Simulation summary

Formula & Space group & System & experimental value & Functional & Remark & Ionization potential [eV] \\
\hline
In$_{3}$As$_{2}$Sb(11$\bar{2}$0) surface & P3m1 & film thickness 4.4 Å & - & LDA & - & 5.11 \\
ordered InTe$_{0.5}$S$_{0.5}$ & - & two-dimensional crystal & - & PBEsol & doubtful & 5.52 \\
GeSiO4 & P2/c & (001) surface, 7.0 Å film & - & HSE03 & - & 8.35 \\
Ga$_{5}$AlN$_{6}$(10$\bar{1}$0) surface & P31m & film thickness 14.3 Å & - & HSE06@PBE & - & 6.81 \\
B3 aluminum arsenide(1 1 0) surface & - & film thickness 6.0 Å & AlAs (F-43m): ionisation energy = 6 eV & r²SCAN & - & 5.60 \\
Ge$_{3}$C(11$\bar{2}$0) surface & P$\bar{6}$m2 & film thickness 9.1 Å & - & r²SCAN & - & 4.53 \\
ordered Si$_{0.5}$Sn$_{0.5}$(1 0 0) surface & Pmma & H-terminated 8.3 Å slab & - & LDA & - & 4.64 \\
GeSiN$_{2}$O(0 1 0) surface & Cm & film thickness 9.0 Å & - & PBE+D3 & - & 6.53 \\
ordered In$_{0.75}$Al$_{0.25}$P$_{0.5}$As$_{0.5}$(0 1 0) surface & Cm & film thickness 10.4 Å & - & PBEsol & - & 5.14 \\
SiGe & R-3m & (11-20) surface, 7.9 Å film, hydrogen-capped & - & PBE & - & 4.62 \\
InGa$_{2}$P$_{3}$(1 0 0) surface & Imm2 & film thickness 7.9 Å & - & PBEsol & - & 5.30 \\
TiPtSe$_{2}$Te$_{2}$ & Cm & two-dimensional crystal, 1-layer-thick film & - & rev-vdW-DF2 & doubtful & 4.89 \\